We ran DFT (r2SCAN) on Zr on Al's site in alpha-Al2O3 in R-3c (net spin 0 μB at charge +1 and 1 μB at charge 0) (remark: such values missed their lab check) and found that its PL band width W(0 K) for hole capture by the 0 state is 0.72 eV.
When gaseous CHCl2I (name: dichloroiodomethane) is calculated with G0W0@ωB97X-D3(BJ)//ωB97X-D3(BJ) (remark: not checked against measurements), the ionisation energy of occupied level 8, counted from the highest, degenerate levels grouped is 20.5 eV, the ionisation energy of occupied level 9, counted from the highest, degenerate levels grouped is 22.8 eV, the ionisation energy of occupied level 10, counted from the highest, degenerate levels grouped is 25.7 eV and the ionisation energy of occupied level 11, counted from the highest, degenerate levels grouped is 28.2 eV.
We ran rev-vdW-DF2 on the sublimation 1/2 Ga2(C9H14N2)2(Me)2(s) → GaC10H17N2(g) (C9H14N2 has SMILES CC(C)(C)[N-]Cc1ccc[n-]1) (hypothetical C2/c molecular crystal with 4 formula units in the primitive cell, packing taken from the Al analog) (remark: this method missed its lab check on differences between like compounds; this functional's sublimation energies depend on the pseudopotentials) and found that its sublimation energy excluding zero-point and thermal contributions is 163.6 kJ/mol and its heat of sublimation at 298 K (approximated as static energy − 2RT) is 158.6 kJ/mol.
When silver diffusion via vacancies in Ni2Al3 in #164 (replacing aluminum, with an aluminum-site vacancy as its partner) is calculated with RPBE on r2SCAN geometries (remark: the same calculation in r2SCAN missed its lab check; an upper bound), the Q at fixed vacancy concentration is 0.68 eV.
When the reaction Ta-O + H2S → Ta-SH + H-O of one molecule with one Ta-O bond in Ta2O5 in the amorphous state (at the barrier top, for one 2.01 Å bond chosen for a low TS, joining the attacked Ta (5 O neighbours) and the leaving O (3 Ta neighbours, at 100° and 141° to the bond)) is calculated with r2SCAN+rVV10 (remark: a learned potential made the glass; the attacked bond doesn't fully break; the product is barely a minimum), the QTAIM charge of the attacked Ta center is 2.85 e, the Bader charge on the leaving O atom is -1.30 e, the net atomic charge of the molecule's S from Bader analysis is -0.36 e and the net Bader charge on the transferring H is 0.50 e.
We ran HSE06 on r2SCAN geometries on the recoil ejection of H from the surface of Ge(100)-(2×1) with one SH and one H on each dimer, all SH on the same side of the dimer row (hydrogen at a depth of 0.89 Å from the slab's highest atom, attached through 1 H–Ge bond, recoiling perpendicularly outward, 0 K, 1.28 nm² cell) (remark: the same calculation in r2SCAN missed its lab check on differences between elements' cohesive energies) and found that its frozen-geometry removal energy E_rem of neutral H is 3.14 eV.
We ran rev-vdW-DF2 on the band of the Si-O stretch of OH bonded to Si (mixed with the bend of OH bonded to Si; motion of the slab's own bonds; 8 modes per cell) at the reacting site after the step O-MoOCl3* + H2O → O-MoOCl2(OH)* + HCl (earlier: MoOCl4 binds at O-H and loses Cl as HCl) on α-cristobalite SiO2(101) with 4.9 single silanols per nm² (1.6 nm² cell) (remark: not checked against measurements; the product may have lower forms) and found that its IR intensity per cell with the field normal to the surface is 250 km/mol.
We ran rev-vdW-DF2 on the reaction SiHCl3* → SiCl3* + H* on Si-terminated NiSi2(111) precovered with 5.2 CH2CHCH2 per nm² (A = 1.15 nm²) (remark: this method missed its lab check on clean surfaces' barriers; the surface itself rearranges; the layer has a lower arrangement that the search missed; the search may have missed a lower arrangement of the layer; no saddle was found on the path) and found that its maximum energy along the proposed reaction path, relative to the adsorbed reactant is 0.94 eV.
When vanadium (V, which isn't a vacancy) on Si's site next to interstitial C in 4H-SiC in P63mc (4H polytype, charge +1, spin 1, on the quasi-cubic site of Si, about C3v symmetry, nucleus: Si with 4 C at 1.85 to 1.90 Å, 3.21 Å from the atom with the most spin, mean of 6 alike) is calculated with hybrid DFT (HSE06) (remark: the ground state is unsure), the net unpaired spin inside the atomic Voronoi polyhedron is 0.007 electrons, the s contribution to the site's PAW-sphere spin magnetisation is 0.002 electrons, the spin-up minus spin-down p occupation in the atom's PAW sphere is 0.001 electrons and the d-orbital spin population in the atom's PAW sphere is 0.001 electrons.
We ran DFT (r2SCAN) on an O atom (bonded to 3 In; 2.89 Å from the defect) at an O vacancy holding two H (charge 0; as two H on metals; the missing O was bonded to 3 In; nearest metals In at 1.8 Å, In at 2.2 Å, In at 2.3 Å, In at 3.1 Å and In at 3.3 Å) in amorphous oxide of In and Zn in the atomic ratio 5:1 (remark: such values missed their lab check; a learned potential made the glass; includes a lasting rearrangement of the glass) and found that its ¹⁷O quadrupolar coupling constant C_Q is 5.73 MHz and its quadrupolar asymmetry parameter η_Q is 0.18.
When the Rh(In) defect in zincblende indium phosphide (spin-polarized, total moment 0 μB at charge state +2 and 1 μB at charge state +1) is calculated with hybrid DFT (HSE06), the double donor level (2+/1+) above E_v is 0.14 eV and the double donor level (2+/1+) below E_c is 1.21 eV.
When the Ge(Mg) defect in Mg3CdTe4 in #215 (ordered alloy, chemical potentials referenced to the elemental phases) is calculated with r2SCAN+rVV10 with HSE06 band edges (remark: not checked against measurements), the ΔH_f (E_F = E_VBM + E_g/2) is 2.88 eV and the ground-state defect charge for E_F − E_V = E_g/2 is 0.00 e.
We ran HSE06-D3(BJ)//r2SCAN+rVV10 on the ligand transfer Cl* + Hacac → acac* + HCl, which hands acac to a top Zn atom (originally bonded to 4 Cl) on δ-ZnCl2(100) (1.82 nm² cell) (remark: r2SCAN+rVV10 missed its lab check on barriers; a lower path may exist) and found that its activation energy E_a, referenced to the adsorbed state is 1.57 eV, its ΔE_TS (relative to the separated reactants) is 0.86 eV and its reverse barrier from the adsorbed products is 0.27 eV.
When an O atom (neighbours Zn at 1.89 Å (which has 4 O), Zn at 1.90 Å (4 O), In at 2.19 Å (5 O); 3.12 Å from the defect) at an O vacancy (charge 0; the missing O was bonded to 2 In and 2 Zn; nearest metals Zn at 1.5 Å, Zn at 1.6 Å, In at 2.3 Å, In at 2.6 Å and Zn at 2.9 Å) in amorphous oxide of In and Zn in the atomic ratio 1:2 (1 eV smearing, energy calibration from the experimental ZnO peak position) is calculated with LAK with a full core hole on r2SCAN geometries (remark: not checked against measurements; a learned potential made the glass), the O K-edge σ_abs at peak 1 of 3 is 0.99 Mb, the O K-edge absorption cross section at the 2nd of 3 peaks is 0.57 Mb and the maximum cross-section of the 3rd of 3 peaks in the O K-edge absorption spectrum is 0.51 Mb.
When a vacancy of S next to interstitial H in zinc-blende ZnS in F-43m (charge -1, C2v symmetry) is calculated with HSE06 at r2SCAN's lattice (remark: the cell may be too small), the average distance between the defect H and its 2 neighbouring Zn atoms in a supercell of 64 lattice sites sampled at a single k-point is 1.706 Å.
When an O atom (bonded to 2 In, 1 Ga and 1 Zn; 3.18 Å from the defect) at interstitial H (charge +1; as a hydroxyl; nearest metals Ga at 2.5 Å, In at 2.7 Å, In at 3.0 Å, Zn at 3.0 Å and Ga at 3.1 Å) in amorphous oxide with a metal composition of In:Ga:Zn = 1:2:1 is calculated with LAK on r2SCAN geometries (remark: such values missed their lab check; a learned potential made the glass), the ¹⁷O quadrupolar coupling constant C_Q is 2.28 MHz.